Simulation summary

compound  system  method  remark  BDE at 0 K [eV]
the gas-phase dissociation NbF5(AsH3) → NbF5 + AsH3  -  B2GP-PLYP-D3(BJ)//ωB97X-D3(BJ)  not checked against measurements  0.49
gas-phase dissociation AlH2(NEtMe) → AlH2 + NEtMe  -  B2GP-PLYP-D3(BJ)//ωB97X-D3(BJ)  not checked against measurements  4.04
gas-phase dissociation Ag(dmae) → Ag + dmae  dmae: 2-dimethylaminoethoxo  PBE0-D3(BJ)//ωB97X-D3(BJ)  not checked against measurements  1.89
removal of one chlorine atom from an isolated IrCl(CO) molecule to leave Ir(CO)  -  PBE0-D3(BJ)//ωB97X-D3(BJ)  not checked against measurements  3.51
removal of one hydrogen atom from an isolated RuHCl3 molecule to leave RuCl3  -  CCSD(T)//ωB97X-D3(BJ)  not checked against measurements; some of this molecule's thresholds have a large triples correction; a ground state's spin is unsure  2.38
gas-phase dissociation Si(CH2SiMe3)(OMe)3 → Si(OMe)3 + CH2SiMe3  -  r2SCAN-D4//ωB97X-D3(BJ)  not checked against measurements  3.87
the gas-phase dissociation SFBr → SBr + F  -  CCSD(T)//ωB97X-D3(BJ)  not checked against measurements  3.39
the gas-phase dissociation GeClI2 → GeClI + I  -  PBE0-D3(BJ)//ωB97X-D3(BJ)  not checked against measurements  1.09
the gas-phase dissociation TiF4(thf) → TiF4 + THF  thf: tetrahydrofuran  ωB97M-V//ωB97X-D3(BJ)  not checked against measurements  0.74
gas-phase dissociation WCpH2 → WH2 + Cp  -  B2GP-PLYP-D3(BJ)//ωB97X-D3(BJ)  not checked against measurements; a ground state's spin is unsure  4.48
the gas-phase dissociation ZrCl(NH2)2 → Zr(NH2)2 + Cl  -  B2GP-PLYP-D3(BJ)//ωB97X-D3(BJ)  not checked against measurements; a ground state's spin is unsure  5.55
gas-phase dissociation Ge(NHMe)4 → Ge(NHMe)3 + NHMe  -  r2SCAN-D4//ωB97X-D3(BJ)  not checked against measurements  3.03
removal of one bromine atom from an isolated SnF2Br molecule to leave SnF2  -  B2GP-PLYP-D3(BJ)//ωB97X-D3(BJ)  not checked against measurements  1.01
gas-phase dissociation Se(NMe2)2 → Se(NMe2) + NMe2  -  PBE0-D3(BJ)//ωB97X-D3(BJ)  not checked against measurements  1.70
gas-phase dissociation InCl2(OtBu) → InCl2 + OtBu  -  B2GP-PLYP-D3(BJ)//ωB97X-D3(BJ)  not checked against measurements  3.11
the gas-phase dissociation SnFBr → SnBr + F  -  ωB97M-V//ωB97X-D3(BJ)  not checked against measurements  5.02